Computed values

crystal & method & result \\
\hline
substitutional P on Si site 8 of plane 5, with 4 Si nearest neighbors, in wide sample 1 of an amorphous Ti$_{0.50}$Si$_{0.50}$ contact to Si & r2SCAN (our DFT code, unrelaxed) & segregation energy from the bulk -0.19 eV; shift of the electron barrier -0.370 eV \\
S for Si in the film (site 1, with 4 Ti and 1 Si as neighbours) at a contact of amorphous Ti0.50Si0.50 on Si, sample 1 & HSE06 + SOC & segregation energy from the bulk -2.76 eV; shift of the electron barrier 0.05 eV \\
O/Ru(0001) at +2% strain after exposure to 1000 L of O$_2$ at 600 K & r2SCAN (VASP) & adsorption energy of the last O atoms -1.77 eV; mean O adsorption energy -2.52 eV \\
(11$\bar{2}$1) GB in Ru with S occupying interstitial sites 1 and 2 and substituting for Ru at both the expanded and compressed sites & r2SCAN (VASP, on a learned potential's structure, cutoff ev: 450, mesh ang: 32, semicore: True) & segregation energy per defect -1.93 eV \\
GaCl + H$_3$Si–OH insertion reaction & CCSD(T) (PySCF, basis: cc-pV(T+d)Z) & binding energy of the complex 29.67 kJ/mol \\
O–Si⁴⁺–O migration pathway of hydrogen around site 14 at the interface between Si(001) and SiO$_2$ (model A, Si–O–Si angles of 140° and 130°) & HSE06 hybrid DFT & energy change in the hop 0.270 eV \\
Si hopping along O-Si⁴⁺-O in amorphous SiO2, model A (around 40: Si-O-Si 128° and 128°) & r2SCAN (CP2K, relaxed, arrangements: 8, force limit: 0.025) & formation energy relative to the atom in crystalline Si 4.86 eV \\
a Σ3(112) grain boundary in Mo with O in hole 2, in a 3-fold cell & PET-MAD (a learned potential) & segregation energy per defect -1.54 eV; boundary energy -0.0900 J/m²; excess volume 0.189 Å \\